Simulation summary

At the rev-vdW-DF2 level, the reaction Ta(CH3O)3N* → Ta(CH3O)3* + N* on N-terminated ε-TaN(10-11) (remark: the saddle is mainly another motion than the bond's breaking) shows a d(Ta–N) at the transition state for the bond being cleaved of 3.39 angstrom, a magnitude of the TS imaginary frequency with the slab atoms held fixed of 116 cm-1, a net charge on the adsorbate at the saddle point (Bader partitioning) of -1.03 e and a zero-point energy correction to the forward activation energy of -0.02 eV.